[CCSD(T)//ωB97X-D3(BJ)] gas-phase conversion of Zn(C2H5)2 to Zn(C2H5)(SiH3) via silylation by SiH4 with release of C2H6 (remark: not checked against measurements): reaction enthalpy at 298 K = -39.6 kJ/mol
[optB88-vdW//PBE0-D3(BJ)] gas-phase reaction Al(CH3)BrCl → AlBrCl + CH3 (remark: not checked against measurements): reaction enthalpy at 298 K = 323.0 kJ/mol
[ωB97M-V//ωB97X-D3(BJ)] the gas-phase abstraction HfF4 + CH3 → HfF3 + CH3F (remark: this method missed its lab check on transition metals' reaction enthalpies; strong spin-orbit coupling is left out): reaction enthalpy at 298 K = 195.5 kJ/mol, Gibbs energy of reaction at 100 °C and 1 bar = 188.8 kJ/mol, Gibbs energy of reaction at 200 °C and 1 bar = 188.0 kJ/mol, Gibbs energy of reaction at 300 °C and 1 bar = 187.7 kJ/mol, Gibbs energy of reaction at 400 °C and 1 bar = 187.7 kJ/mol
[RPBE//PBE0-D3(BJ)] gas-phase reaction AlH(CH3)Br → Al(CH3)Br + H (remark: not checked against measurements): reaction enthalpy at 298 K = 317.1 kJ/mol
[ωB97M-V//ωB97X-D3(BJ)] the gas-phase reaction CH3CH2OH + Si(OH)(OSiH3)3 → H2O + Si(OSiH3)3(OCH2CH3), second reactant: a molecular model of a lone silanol; surface modeled: silica (remark: not checked against measurements): reaction enthalpy at 298 K = -7.6 kJ/mol, Gibbs energy of reaction at 100 °C and 1 bar = 6.4 kJ/mol, Gibbs energy of reaction at 200 °C and 1 bar = 10.7 kJ/mol, Gibbs energy of reaction at 300 °C and 1 bar = 15.1 kJ/mol, Gibbs energy of reaction at 400 °C and 1 bar = 19.6 kJ/mol
[ωB97M-V//PBE0-D3(BJ)] gas-phase reaction Zr(NiPr2)(OMe)3 → Zr(NHiPr)(OMe)3 + propene (remark: not checked against measurements): reaction enthalpy at 298 K = 68.9 kJ/mol, Gibbs energy of reaction at 298 K and 1 bar = 14 kJ/mol, Gibbs energy of reaction at 500 K and 1 bar = -25 kJ/mol, Gibbs energy of reaction at 700 K and 1 bar = -64 kJ/mol
[ωB97M-V//PBE0-D3(BJ)] the gas-phase reaction Lu(NEtMe)3 → LuH(NEtMe)2 + MeN=CHMe (remark: not checked against measurements): reaction enthalpy at 298 K = 173.1 kJ/mol, Gibbs energy of reaction at 298 K and 1 bar = 114 kJ/mol, Gibbs energy of reaction at 500 K and 1 bar = 71 kJ/mol, Gibbs energy of reaction at 700 K and 1 bar = 28 kJ/mol
[RPBE//PBE0-D3(BJ)] gas-phase reaction CH3CH(CH3)NCCH2 → CH3CHCH3 + CH2CN (remark: not checked against measurements): reaction enthalpy at 298 K = 187.2 kJ/mol
[CCSD(T)//PBE0-D3(BJ)] gas-phase reaction Al(N(CH3)2)Br2 → Al(N(CH3)2)Br + Br (remark: not checked against measurements): reaction enthalpy at 298 K = 424.7 kJ/mol
[optB88-vdW//PBE0-D3(BJ)] the gas-phase reaction cyclo[C(CH(CH3)2)CH2CH2CH(CH3)CH2CH] → cyclo[C(C(CH2)(CH3))CH2CH2CH(CH3)CH2CH] + H2 (remark: not checked against measurements): reaction enthalpy at 298 K = 91.3 kJ/mol
[PW6B95-D3(BJ)//ωB97X-D3(BJ)] gas-phase reaction HF + cyclo[OSiH2OSiH2] → HOSiH2OSiH2F, second reactant: a molecular model of a siloxane ring of two Si; surface modeled: silica (remark: not checked against measurements): reaction enthalpy at 298 K = -160.4 kJ/mol
[ωB97M-V//PBE0-D3(BJ)] the gas-phase reaction Mn(EtCp)2 + H2O → Mn(EtCp)(OH) + EtCpH (remark: not checked against measurements; the functionals disagree widely; a ground state's spin is unsure): reaction enthalpy at 298 K = 45.2 kJ/mol, Gibbs energy of reaction at 298 K and 1 bar = 15 kJ/mol, Gibbs energy of reaction at 500 K and 1 bar = -4 kJ/mol, Gibbs energy of reaction at 700 K and 1 bar = -22 kJ/mol
[CCSD(T)//PBE0-D3(BJ)] the gas-phase reaction Rh(EtCp)(chd) + H2 → RhH(chd) + EtCpH, chd: 1,3-cyclohexadiene (remark: not checked against measurements): reaction enthalpy at 298 K = 259.3 kJ/mol
[PW6B95-D3(BJ)//ωB97X-D3(BJ)] gas-phase reaction MoOF4 + cyclo[NHSiH2NHSiH2] → MoO(NHSiH2NHSiH2F)F3, second reactant: a molecular model of a silazane ring of two Si; surface modeled: silicon nitride (remark: not checked against measurements; the new group bends back onto the metal, which a surface may not allow; a structure keeps a stray imaginary mode): reaction enthalpy at 298 K = -167.8 kJ/mol
[r2SCAN-D4//ωB97X-D3(BJ)] gas-phase ligand exchange between MoO2I2 and BH3 to form MoH(O)2I and BH2I (remark: not checked against measurements): reaction enthalpy at 298 K = 64.0 kJ/mol
[ωB97M-V//ωB97X-D3(BJ)] the gas-phase ligand exchange TiCl4 + Si2H6 → TiHCl3 + SiH3SiH2Cl (remark: not checked against measurements): reaction enthalpy at 298 K = 74.5 kJ/mol, Gibbs energy of reaction at 100 °C and 1 bar = 62.5 kJ/mol, Gibbs energy of reaction at 200 °C and 1 bar = 59.5 kJ/mol, Gibbs energy of reaction at 300 °C and 1 bar = 56.4 kJ/mol, Gibbs energy of reaction at 400 °C and 1 bar = 53.4 kJ/mol
[ωB97M(2)//PBE0-D3(BJ)] gas-phase reaction Y(dmap)3 + H2O → Y(OH)(dmap)2 + Hdmap, dmap: 1-dimethylamino-2-propoxo (remark: not checked against measurements): reaction enthalpy at 298 K = 46.8 kJ/mol
[ωB97M-V//PBE0-D3(BJ)] gas-phase reaction Ta(iPr)F4 → TaHF4 + propene (remark: not checked against measurements): reaction enthalpy at 298 K = 125.5 kJ/mol, Gibbs energy of reaction at 298 K and 1 bar = 79 kJ/mol, Gibbs energy of reaction at 500 K and 1 bar = 46 kJ/mol, Gibbs energy of reaction at 700 K and 1 bar = 13 kJ/mol
[PBE0-D3(BJ)] gas-phase reaction GeH3(NH2) → GeH2 + NH3 (remark: not checked against measurements): reaction enthalpy at 298 K = 148.9 kJ/mol, reaction entropy at 298 K and 1 bar = 137 J/(mol K)
[ωB97M(2)//PBE0-D3(BJ)] gas-phase reaction Mg(NMe2)2 + H2O → Mg(NMe2)(OH) + HNMe2 (remark: not checked against measurements): reaction enthalpy at 298 K = -68.1 kJ/mol
[PBE0-D3(BJ)] gas-phase reaction CH3NHCH2CH2N(CH3)CH3 → CH3N(CH3)CHCH2 + CH3NH2 (remark: not checked against measurements): reaction enthalpy at 298 K = 45.9 kJ/mol, reaction entropy at 298 K and 1 bar = 176 J/(mol K)
[ωB97M-V//PBE0-D3(BJ)] gas-phase reaction W(NtBu)2(NMe2)2 + H2 → W(NtBu)2H(NMe2) + HNMe2 (remark: not checked against measurements): reaction enthalpy at 298 K = 48.7 kJ/mol, Gibbs energy of reaction at 298 K and 1 bar = 33 kJ/mol, Gibbs energy of reaction at 500 K and 1 bar = 21 kJ/mol, Gibbs energy of reaction at 700 K and 1 bar = 10 kJ/mol
[PBE0-D3(BJ)//ωB97X-D3(BJ)] gas-phase reaction Ru(dmbd)(CO)2 + cyclo[NHSiH2NHSiH2] → RuH(cyclo[NSiH2NHSiH2])(dmbd)(CO)2, second reactant: a molecular model of a silazane ring of two Si; surface modeled: silicon nitride; dmbd: 2,3-dimethylbutadiene (remark: not checked against measurements; the pair has a much lower bound form, so the molecule may stay on the site instead; a structure keeps a stray imaginary mode): reaction enthalpy at 298 K = 8.9 kJ/mol
[CCSD(T)//PBE0-D3(BJ)] gas-phase reaction MoO2Br2 → MoOBr2 + O (remark: not checked against measurements): reaction enthalpy at 298 K = 587.4 kJ/mol